First-principles data

ordered Hf₀.₅Ti₀.₅VO₄ (Imm2)
functional: DFT-HSE06
net spin moment: 0.17 μB per atom

HfTi3NbN5 (R3m)
functional: DFT (LDA)
density of electronic states g(E) within roughly 0.2 eV on either side of the Fermi level: 0.407 states/eV per atom

ordered Mg₀.₅Zn₀.₅O (R3m), +1.2% isotropic strain within the (0001) plane
functional: r²SCAN+D3(BJ)-ATM
average electron effective mass: 0.28 m₀

ZnBeS₂ (P3m1), -1.5% isotropic strain within the (0001) plane
functional: DFT-PBE
calculated E_gap: 2.97 eV

Al₅AgS₈ (F4̄3m), external pressure of 6 GPa
functional: PET-OMat-S+D3(BJ) (machine-learned potential)
V/N: 17.2 Å3/atom

NbTiO₄ (P4̄m2), external pressure of 3 GPa
functional: optB88-vdW
net spin moment: 0.15 μB per atom

HgLi₂GeO₄ (C222₁)
functional: MS2
remark: doubtful: it includes the strain energy of another functional's geometry
E_f: -1.53 eV/atom

HfZr₂SiO₈ (I4̄m2), keeping the Zr₂TiSiO₈ lattice
functional: DFT-PBE
mean nearest-neighbour distance: 1.827 angstrom
average nearest-neighbor distance at the 4-coordinate Hf site: 1.897 angstrom

VOCl, sheet, +2% biaxial strain in its plane
functional: DFT-r2SCAN
calculated E_gap: 0.27 eV

HgBe₃O₄ (I4̄2m)
functional: r²SCAN+rVV10
V/N: 8.9 Å3/atom

Ta₃SiC₄ (P4̄3m)
functional: DFT-r2SCAN
E_f: 0.00 eV/atom

Cs2Sn2Cl3Br3 (P-4m2), +3.6% uniaxial strain along [100]
functional: PBE+D3
V/N: 38.5 Å3/atom

Cd₃Br₄Cl₂ (P1̄)
functional: DFT (LDA)
remark: doubtful
hole eff. mass (directional harmonic avg.): 1.028 m₀

elpasolite LaLiCs₂Cl₆
functional: DFT-PBE
V/N: 31.9 Å3/atom

Mo₃S₅Te, isolated sheet, in-plane εxx = εyy = +0.5%
functional: DFT-PBE
remark: doubtful
ionization potential: 5.25 eV

Al3GaSb4 (P-43m), +1% biaxial strain in the (001) plane
functional: PET-OMAD-S (machine-learned potential)
strain energy: 1.362 meV/atom
mean in-plane stress σ∥ (positive = tensile): 0.745 GPa

AlGa5Se6, sheet, +0.75% biaxial strain in its plane
functional: PET-MAD-S 1.6+D3(BJ) (machine-learned potential)
remark: without LO-TO splitting
highest phonon wavenumber at q = 0 (without LO–TO splitting): 386 cm^-1

ordered GaP₀.₅Sb₀.₅ (P4̄m2), +1.5% isotropic strain within the (001) plane
functional: DFT-PBEsol
V/N: 24.5 Å3/atom

ordered Rb₀.₅Li₀.₅NbO₃ (R3)
functional: WC
E_f: -2.64 eV/atom

In₄C₂Ge (R3m), external pressure of 4 GPa
functional: rev-vdW-DF2
remark: doubtful: the average over energy may be far from the value at the Fermi level itself, and can even change the other way
density of electronic states g(E) within roughly 0.2 eV on either side of the Fermi level: 0.343 states/eV per atom

Mn2PtPd (Pmmm), +1.2% uniaxial strain along [100]
functional: DFT-PBEsol
longest center-to-vertex distance in the Pt coordination polyhedron: 2.788 angstrom
average Poisson strain: -0.288 %

BaGdZn (Pnma)
functional: PBE+U
V/N: 33.4 Å3/atom

GaY₃N₄ (R3̄m)
functional: SevenNet-0 (machine-learned potential)
bulk elastic modulus: 156 GPa

Cd3Zn3STe5 (Cm)
functional: DFT (LDA)
average electron effective mass: 0.08 m₀

ScSbSe₂Te (R3m)
functional: LDA (VWN)
calculated E_gap: 0.94 eV

tetragonal PbTiO3 (P4mm), +0.8% uniaxial strain along [110]
functional: DFT-PBEsol
wavenumber of the lowest-lying optical phonon at the Brillouin zone centre (negative if imaginary): 82.15 cm^-1

TiWSi4 (Amm2), -1.2% uniaxial strain along [001]
functional: DFT-r2SCAN
calculated E_gap: 0.00 eV

Al2AsN (P4/mmm), -4.5% uniaxial strain along [100], other dimensions held
functional: PBE+D3(BJ)
remark: without LO-TO splitting
highest phonon wavenumber at q = 0 (without LO–TO splitting): 492 cm^-1

MnLi₂N₂ (P3̄m1), +1.5% uniaxial deformation along [11̄00]
functional: DFT-PBEsol
remark: without LO-TO splitting
highest phonon wavenumber at q = 0 (without LO–TO splitting): 668 cm^-1

Ti2SnO6 (C222)
functional: rigid-ion Morse (force field)
wavenumber of the lowest-lying optical phonon at the Brillouin zone centre (negative if imaginary): 19.41 cm^-1

PbSi4Ge5 (Cm)
functional: DFT-PBEsol
calculated E_gap: 0.00 eV

LuTl3 (Pm-3m), on the lattice of LaTl3
functional: WC
remark: doubtful
density of electronic states g(E) within roughly 0.2 eV on either side of the Fermi level: 0.534 states/eV per atom